First-principles data

According to r2SCAN+D3(BJ)-ATM+SOC, AuAg (space group R-3m) has a N(E) within ~0.2 eV of EF of 0.266 states/eV per atom and a Fermi velocity averaged over the Fermi surface of 13.68 10⁵ m/s.
At the HSE06 level, Au1 Ca4 Ga1 (space group P4/mmm) (on the lattice of Sr4AuGa) shows a N(E) within ~0.2 eV of EF of 0.536 states/eV per atom.
According to PBEsol, Au1 Mg2 Zn3 (space group R-3m) has a N(E) within ~0.2 eV of EF of 0.261 states/eV per atom, a ħω_p (directional average) of 6.375 eV, an unscreened plasma energy in the basal plane of 6.325 eV, a Drude plasma frequency for light polarized along c of 6.475 eV, a ρ0λ averaged over transport directions of 12.96 10⁻¹⁶ Ω m² and an in-plane ρλ product of 13.18 10⁻¹⁶ Ω m².
According to HSE06, As1 N2 S1 Ti4 (space group P-6m2) has a N(E) within ~0.2 eV of EF of 0.238 states/eV per atom.
According to PBEsol, copper aluminum ditelluride (space group R-3m) has a N(E) within ~0.2 eV of EF of 0.470 states/eV per atom, a Fermi velocity averaged over the Fermi surface of 5.925 10⁵ m/s, a polycrystalline shear modulus in the Voigt-Reuss-Hill approximation of 31.57 GPa, a VRH Young's modulus of 82.93 GPa, an elastic stiffness constant C11 of 116.2 GPa and an elastic stiffness constant C12 of 52.45 GPa.
At the SCAN level, Al3 Cu2 Rh1 (space group Cmmm) shows a N(E) within ~0.2 eV of EF of 0.208 states/eV per atom.
At the HSE06 level, C1 Sc1 Y2 Zn1 (space group P4/mmm) shows a N(E) within ~0.2 eV of EF of 0.543 states/eV per atom, a polycrystalline shear modulus in the Voigt-Reuss-Hill approximation of 64.74 GPa, a VRH Young's modulus of 154.1 GPa, an elastic stiffness constant C11 of 171.3 GPa, an elastic stiffness constant C12 of 28.20 GPa and an elastic stiffness constant C13 of 38.53 GPa.
According to PBEsol, Fe1 Pd1 Pt2 (space group P4/mmm) has a N(E) within ~0.2 eV of EF of 1.071 states/eV per atom, a polycrystalline shear modulus in the Voigt-Reuss-Hill approximation of 86.97 GPa, a VRH Young's modulus of 232.5 GPa, an elastic stiffness constant C11 of 318.8 GPa, an elastic stiffness constant C12 of 213.4 GPa and an elastic stiffness constant C13 of 193.3 GPa.